We ran r²SCAN on Ni2AuAl [P4/mmm, No. 123] and found that its D_calc is 11.13 g cm⁻³, its formation energy ΔE_cp relative to the most competing phases is 29 meV per atom, its cohesive energy is 4.44 eV atom⁻¹ and its total DOS at the Fermi energy is 0.27 per eV per atom.

When Cr2V3F12 [P2, No. 3] is calculated with r2SCAN+U, the D_calc is 4.01 g cm⁻³.